Computed values

r2SCAN+D3(BJ)-ATM gives a germanium atom occupying a sulfur lattice site (site 4 of 5) in zinc sulfide (ZnS) (#8) (on 1 of 20 sublattice sites) a calculated gap between filled and empty levels of 0.000 eV.
TASK gives a gold atom occupying a platinum lattice site (site 3 of 3) in Pt3SnSeS7 (#8) (16.7% Au doping) (remark: doubtful: the moment doesn't fit the electron count, so bands are partly filled on this k-mesh) a calculated gap between filled and empty levels of 0.000 eV.
RS-DDH predicts that the neutral tin vacancy (6-fold site) in potassium sodium tin chloride (KNaSn2Cl6) (#146) (cell size N_atoms = 40) has a calculated gap between filled and empty levels of 2.361 eV.
HSE06 predicts that the neutral arsenic vacancy (site 3 of 4) in GaAl5As4Sb2 (#156) (cell size N_atoms = 48) has a calculated gap between filled and empty levels of 0.000 eV.
HSE12 gives Au substituting for Cd in CdCN2 (R-3m) (1 in 8) a calculated gap between filled and empty levels of 1.590 eV, a net spin moment of the cell of 1 μB and a largest spin moment on one atom of 0.489 μB.
PBEsol gives a neutral hydrogen interstitial defect in Ba2VPO7 (#8) (cell size N_atoms = 33) a calculated gap between filled and empty levels of 0.546 eV.
HSE06 predicts that a neutral F vacancy (site 5 of 6) in NaCuZr2F11 (P-1) (30-atom cell) has a calculated gap between filled and empty levels of 0.092 eV, a net spin moment of the cell of 1 μB and a largest spin moment on one atom of 0.472 μB.
LDA predicts that a neutral selenium-on-tin antisite (site 2 of 2) in Sn2GeSe3 (#156) (cell size N_atoms = 24) has a calculated gap between filled and empty levels of 0.000 eV.
optB88-vdW gives InAlBi2 (I-42d) a calculated gap between filled and empty levels of 0.045 eV.
PBEsol predicts that an antimony atom occupying a tin lattice site in Ba-Zn-Sn compound Ba2ZnSn (#11) (on 1 of 8 sublattice sites) has a calculated gap between filled and empty levels of 0.000 eV.
rMS-RPBEl gives a neutral gallium self-interstitial in Ga8AsSb7 (#38) (cell size N_atoms = 32) a calculated gap between filled and empty levels of 0.000 eV.
HSE06 predicts that Ga3AlAs2Sb2 (#1) has a calculated gap between filled and empty levels of 0.109 eV.
PBEsol predicts that the neutral indium vacancy (site 5 of 5) in In5GaAs3Sb3 (#156) (cell size N_atoms = 36) has a calculated gap between filled and empty levels of 0.000 eV.
PBEsol predicts that a rhenium atom occupying a copper lattice site in stannite-type Cu2HgSnSe4 (on 1 of 8 sublattice sites) has a calculated gap between filled and empty levels of 0.000 eV.
PBEsol gives a neutral lead-on-iodine antisite (site 1 of 3) in Pb4AsI5 (#2) (cell size N_atoms = 30) (remark: doubtful: the moment doesn't fit the electron count, so bands are partly filled on this k-mesh) a calculated gap between filled and empty levels of 0.000 eV.
r2SCAN0 predicts that the neutral arsenic vacancy (site 5 of 5) in In2Ga4PAs5 (#8) (cell size N_atoms = 36) has a calculated gap between filled and empty levels of 0.000 eV.
PBEsol predicts that Fe substituting for Al in zinc-blende AlAs (F-43m) (1 in 27) has a calculated gap between filled and empty levels of 0.080 eV and a calculated widest gap near the Fermi level of 0.214 eV. In the lab, undoped AlAs (F-43m) shows a band gap of 2.15 eV (300 K).
PBEsol gives an indium atom occupying a gallium lattice site (site 3 of 3) in gallium aluminum arsenide (Ga7AlAs8) (#146) (on 1 of 14 sublattice sites) a calculated gap between filled and empty levels of 0.021 eV.
HSE06 predicts that a neutral nitrogen-on-phosphorus antisite (site 2 of 3) in In6NP3As2 (#8) (cell size N_atoms = 36) has a calculated gap between filled and empty levels of 0.017 eV.
PBEsol gives a neutral germanium self-interstitial in SnGe2Si2 (#44) (cell size N_atoms = 30) a calculated gap between filled and empty levels of 0.000 eV.
r2SCAN gives a neutral fluorine interstitial defect in tungsten molybdenum selenide (WMoSe4) (#187) (cell size N_atoms = 24) a calculated gap between filled and empty levels of 0.000 eV.
HSE06 predicts that a lead atom occupying an aluminum lattice site in Ti4AlN3 MAX phase (25% Pb doping) has a calculated gap between filled and empty levels of 0.000 eV.
rVV10 predicts that a neutral Sn-on-S antisite (site 1 of 2) in SnPt3S4Se4 (P-3m1) (36-atom cell) has a calculated gap between filled and empty levels of 0.000 eV.
optB88-vdW predicts that a neutral In vacancy (site 2 of 7) in In7P5Sb2 (R3m) (42-atom cell) (remark: doubtful: the moment doesn't fit the electron count, so bands are partly filled on this k-mesh) has a calculated gap between filled and empty levels of 0.000 eV.
HSE06 gives the neutral silicon vacancy (next to 4 Si) in Si4Ge3Sn (#38) (cell size N_atoms = 32) a calculated gap between filled and empty levels of 0.000 eV.
PBEsol gives Hf3TiS4Se4 (#164) a calculated gap between filled and empty levels of 0.000 eV.
r2SCAN+D3(BJ) gives the neutral oxygen vacancy (site 8 of 10) in tantalum niobium vanadium oxide (TaNbV2O10) (#1) (cell size N_atoms = 28) a calculated gap between filled and empty levels of 0.471 eV.
PBEsol gives a neutral Pb vacancy in Pb2SnSe2Te (P-3m1) (24-atom cell) a calculated gap between filled and empty levels of 0.000 eV.
HISS gives a tin atom occupying an iodine lattice site (site 2 of 2) in a sheet of LiInI4O12 (on 1 of 8 sublattice sites) a calculated gap between filled and empty levels of 3.661 eV, a net spin moment of the cell of 1 μB and a largest spin moment on one atom of 0.869 μB.
optB88-vdW predicts that a selenium atom occupying an arsenic lattice site (site 5 of 5) in In8PAs7 (#25) (on 1 of 14 sublattice sites) has a calculated gap between filled and empty levels of 0.000 eV.
PBEsol gives Ba2MnAs2O8 (#2) a calculated gap between filled and empty levels of 0.846 eV.
optB88-vdW gives barium nickel oxide (Ba3NiO4) (#167) a calculated gap between filled and empty levels of 0.555 eV.